Calculated properties

r2SCAN meta-GGA gives the (110) face of NiIrScY (space group F-43m, no. 216) (6.9 Å thick) a work function of 3.58 eV.
DFT (PBEsol) predicts that the (100) surface of LaIrGeN (space group P4/nmm) (6.0 Å film) has a work function of 3.49 eV.
r2SCAN meta-GGA predicts that the (110) surface of W5Mo3 (space group P4/mmm) (6.7 Å film) has a work function of 4.80 eV.
r2SCAN meta-GGA gives the (100) face of InAuNi2 (space group I-4m2, no. 119) (5.7 Å thick) a work function of 4.57 eV.
optPBE-vdW predicts that the (010) face of Ni2Y3Si2 (space group Immm, no. 71) (10.1 Å thick) has a work function of 3.86 eV.
r2SCAN meta-GGA predicts that the (110) surface of LaPdIn4 (space group Cmcm) (4.4 Å film) has a work function of 3.80 eV.
HSE06 hybrid DFT predicts that the (100) face of Zn2LaMg2 (space group I4/mmm, no. 139) (8.6 Å thick) has a work function of 3.26 eV.
HISS predicts that the (110) face of half-Heusler NiTiSb (8.3 Å thick) has a work function of 4.43 eV.